Formula & Symmetry & System & Method & Remark & Result \\
\hline
amorphous phase of InGaZnO$_{4}$ (3 K/ps quench) & - & Zn atom (bonded to 4 O at 1.91 to 2.24 Å), defect-free quenched configuration #3 & HSE06 on r2SCAN geometries & such values missed their lab check; a learned potential made the glass; the sign means little, as η is near 1 & electric quadrupole interaction constant C_Q(⁶⁷Zn) -33.5 MHz \\
Ge4Se3S & P-1 & C on Ge's site, an ordered alloy, on the 2i site with 3 Se neighbours at a mean 2.55 Å, with the pure elements as reservoirs & rev-vdW-DF2 with HSE06 band edges & not checked against measurements & E$_{form}$ (E$_{F}$ at midgap) 4.12 eV; most stable charge state with the Fermi level at midgap 0.00 e \\
Si$_{2}$* dissociation to 2 Si* on Rh(211) & - & - & harmonic transition-state theory on RPBE//rev-vdW-DF2 & the barrier may be too low, as DFT didn't follow the whole path & log10 of the reverse rate coefficient in s⁻¹ per surface site at 300 °C, for unit coverages of the reacting species 5.8 \\
Ga$_{2}$O$_{3}$ with an amorphous structure & - & O atom (bonded to 3 Ga; 4.00 Å from the defect) at an O vacancy holding two H (charge +2; as one H on metal and a hydroxyl; the missing O was bonded to 4 Ga; nearest metals Ga at 1.8 Å, Ga at 2.1 Å, Ga at 2.2 Å, Ga at 2.4 Å and Ga at 3.3 Å) & DFT (r2SCAN) & such values missed their lab check; a learned potential made the glass & ¹⁷O quadrupole coupling constant (C_Q) 5.89 MHz; EFG tensor asymmetry 0.31 \\
atomic hydrogen incorporated interstitially just below the Al-terminated (100) facet of RuAl & - & H in its lowest-energy position at 2.15–4.3 Å depth, 1.4 atoms nm⁻² & BEEF-vdW on rescaled rev-vdW-DF2 geometries & the same calculation in rev-vdW-DF2 missed its lab check on pure metals & energy change per hydrogen atom absorbed from H$_{2}$ gas (negative if energy is released) 0.60 eV; energy relative to adsorbed H 0.83 eV \\
B2 LuZn & - & relaxed using the r2SCAN functional & DFT (r2SCAN) & - & ρλ at constant λ 10.9 ×10⁻¹⁶ Ω m² \\
Fd-3m Si_(1−x)Te_x with x = 0.781% (3.9×10²⁰ substitutional Te atoms per cm³) & - & periodic charge-neutral doping, pristine r2SCAN lattice constants, SOC not included & HSE06 on r2SCAN geometries & not checked against measurements & energy shift on doping of the lowest component of the split conduction band minimum -0.141 eV; lowest-sublevel spectral weight of the split conduction band minimum (CBM) 80 %; doping-induced shift of the second-lowest level of the split conduction band edge 0.300 eV; spectral weight of the second-lowest sublevel of the split CBM 11 % \\
inward diffusion of B at the Al-terminated θ-CuAl2(001) surface & - & 1.4 B atoms/nm², from its most stable site up to 2.15 Å deep to that 2.15 to 4.3 Å deep & rev-vdW-DF2 & not checked against measurements & overall classical barrier height (ZPE excluded) 0.35 eV; shift in activation energy due to zero-point vibrations -0.02 eV; frequency factor at 300 °C 7.8e+12 s⁻¹ \\
gas-phase dissociation RhCp(PH3)⁻ → Rh(PH3) + Cp⁻ & - & - & ωB97M-V//ωB97X-D3(BJ) & not checked against measurements & dissociation energy at 0 K 1.92 eV \\
bare Si(100) p(2×2) surface with tilted dimers & - & In atom (in CH3In; bonded to C, and to 2 Si of the surface) of reacted InMe3 (split into CH3In (on Si) and 2 × CH3 (on Si)), adsorbate coverage of 0.85 per nm² & r2SCAN ΔSCF on r2SCAN+rVV10 geometries & not checked against measurements; other products may be lower & binding-energy shift ΔE$_{B}$ of the In 3d5/2 peak from In with 3 C neighbours in trimethylindium vapour -1.06 eV; initial-state part of the In 3d5/2 shift (relative to In bonded to 3 C in gaseous InMe3) 1.58 eV; final-state (screening) part of the In 3d5/2 shift (relative to In bonded to 3 C in gaseous InMe3) -2.64 eV \\
vapor-phase AuCl(NH$_{3}$) splitting into neutral AuCl and NH$_{3}$ fragments & - & - & ωB97M-V//ωB97X-D3(BJ) & not checked against measurements & bond dissociation energy (BDE) at 0 K 1.91 eV \\
polar orthorhombic ZrO$_{2}$ (space group 29) with cation-site Mg at 3.12% and compensating O vacancies on 1.56% of the O sublattice & - & (111) growth plane, -2% biaxial strain, disorder represented by a single quasi-random Zr$_{31}$MgO$_{63}$ supercell & r2SCAN+rVV10 & - & average Born effective charge of Mg 2.27 e; average Born effective charge of Zr 5.34 e; average Born effective charge of O -2.66 e \\
polar orthorhombic (Pca21) HfO$_{2}$ with Y on 12.5% of the cation sites and Nb on 12.5% of the cation sites & - & fully relaxed, one Hf$_{24}$Y$_{4}$Nb$_{4}$O$_{64}$ special quasirandom structure (SQS), single-domain, x_1 along the long axis and x_3 along P, with P referenced to fluorite & DFT (LDA) & not checked against measurements & 33 component of the piezoelectric strain tensor d -3.1 pm/V; 31 component of the piezoelectric strain tensor d -2.0 pm/V; 32 component of the piezoelectric strain tensor d -1.8 pm/V; 15 component of the piezoelectric strain tensor d -2.1 pm/V; 24 component of the piezoelectric strain tensor d 9.2 pm/V; thin-film piezoelectric coefficient d33,f along c, substrate-clamped -4.45 pm/V \\
amorphous Ga-Zn-O with Ga:Zn = 1:1 & - & O atom (neighbours Zn at 1.96 Å (which has 3 O), Zn at 2.03 Å (4 O), Zn at 2.05 Å (4 O), Zn at 2.22 Å (4 O); 4.25 Å from the defect) at an O vacancy holding one H (charge 0; as H on metal; the missing O was bonded to 1 Ga and 3 Zn; nearest metals Ga at 1.9 Å, Zn at 2.4 Å, Zn at 2.6 Å, Ga at 2.8 Å and Zn at 2.9 Å) & DFT (r2SCAN) & a learned potential made the glass; this form is never the stable one in HSE06 & atomic s spin population ρ$_{s}$ in the PAW sphere 0.005 electrons; p-electron spin moment of the atom within its PAW sphere 0.089 electrons \\
silver–tungsten neutral-atom pair in isolation & - & spin treatment: unrestricted, state: lowest found & scalar-relativistic ωB97M-V & unlike r2SCAN's & difference between the numbers of majority- and minority-spin electrons at 0.4 Å 3 \\
HF adsorbed on the hydroxylated monoclinic HfO$_{2}$ (001) surface (7.6 bridging OH/nm²) & - & coverage 0.95 per nm², reacted: split into F (on Hf) and H (on O), 1 F-H bond opened & HSE06-D3//r2SCAN+rVV10 & not checked against measurements; other products may be lower & reactive adsorption energy from the gas (negative if exothermic) -1.53 eV \\
2-atom Ag cluster on the Al(111) surface & - & lowest total energy among the structures sampled, no cluster-surface reaction & RPBE & the same calculation in r2SCAN+rVV10 missed its lab check & energy per atom to break the cluster up completely into isolated adatoms on the surface 0.09 eV; detachment energy of one atom to an isolated adatom 0.18 eV; formation energy per atom relative to the bulk metal 0.17 eV; binding energy per atom relative to free atoms (positive = bound) 1.85 eV \\
gas-phase dissociative ionization e⁻ + Si(nBu)Cl2 → SiCl2 + nBu⁺ (rearranged) + 2 e⁻ & - & - & r2SCAN-D4//ωB97X-D3(BJ) & not checked against measurements & thermochemical onset at 0 K 9.10 eV \\
the reaction CH3C(C)C(C)CH* → CH3CC* + CHCC* on Ru(10-11) & - & - & harmonic transition-state theory on r2SCAN+rVV10//rev-vdW-DF2 & the same calculation in rev-vdW-DF2 missed its lab check on barriers & log10 of the rate constant of the forward reaction in s⁻¹ at 200 °C 4.9; log10 of the rate constant of the forward reaction in s⁻¹ at 300 °C 6.4; log10 of the rate constant of the forward reaction in s⁻¹ at 400 °C 7.5; log10 of the reverse rate coefficient in s⁻¹ per surface site at 300 °C, for unit coverages of the reacting species 1.2 \\
reaction Ru(C$_{2}$H$_{4}$)(CO)$_{3}$(g) + e⁻ → Ru(C$_{2}$H$_{4}$)(CO)$_{2}$⁺(g) + CO(g) + 2e⁻ & - & - & r2SCAN-D4//ωB97X-D3(BJ) & not checked against measurements & thermochemical onset at 0 K 9.16 eV \\
LaNiBN & P4/nmm & r2SCAN structure & HSE06 + Boltzmann transport with a constant relaxation time & the same calculation in r2SCAN missed its lab check on Hall coefficients for a constant mean free path & weak-field ordinary Hall coefficient at 295 K with the magnetic field along the a axis -1.73 ×10⁻¹⁰ m³/C; ordinary weak-field Hall coefficient at 295 K with the field along the c axis (negative for electron-like carriers) -0.763 ×10⁻¹⁰ m³/C; direction-averaged ordinary low-field Hall coefficient R$_{H}$ at 295 K (negative for electrons) -1.41 ×10⁻¹⁰ m³/C \\
surface reaction CH$_{2}$N_ads → HCN_ads + H_ads on single-crystal Co(0001) & - & - & harmonic transition-state theory on RPBE//rev-vdW-DF2 & - & log10 of the rate constant of the forward reaction in s⁻¹ at 200 °C 4.8; log10 of the rate constant of the forward reaction in s⁻¹ at 300 °C 6.3; log10 of the rate constant of the forward reaction in s⁻¹ at 400 °C 7.3; log10 of the reverse rate coefficient in s⁻¹ per surface site at 300 °C, for unit coverages of the reacting species 4.4 \\
pristine Cu(111) & - & ordered monolayer of the phosphonic acid C18H39O3P (R-PO(OH)2 → RPO3H* + ½ H2, R = octadecyl), 3.64 molecules per square nanometre, with 1 in the computational cell & rev-vdW-DF2 & this kind of calculation missed its lab check; such tilts were far too large & chain tilt with respect to the substrate normal 52 ° \\
ML MoS$_{2}$ atop polar ML α-In$_{2}$Se$_{3}$ & - & √7×√7 on 2×2 cells, rotated by 19°, the polar layer strained to fit, the polar layer's dipole away from MoS2, which lies on its sixfold side & rev-vdW-DF2 with spin-orbit coupling & not checked against measurements & valence band maximum relative to the vacuum above (at K in the supercell's folded zone) -6.093 eV; layer-resolved VBM weight (layer 1, numbered bottom to top) 0.00 %; layer-resolved VBM weight (layer 2, numbered bottom to top) 100 %; E$_{C}$(supercell Γ) − E$_{vac}$(top) -5.753 eV; wavefunction weight on layer 1 from the bottom at the conduction band edge E$_{c}$ 80 %; wavefunction weight on layer 2 from the bottom at the conduction band edge E$_{c}$ 20 % \\